DFT results

Bi5SiS4 in I4/m
functional: LDA
D(E) averaged from about 0.2 eV below to about 0.2 eV above E_F: 0.587 states/eV per atom

Ti3Se4 in C2/m, at 2 GPa
functional: PBEsol
longest Ti bond length in the first coordination shell: 2.687 Å
volumetric change: -2.271 %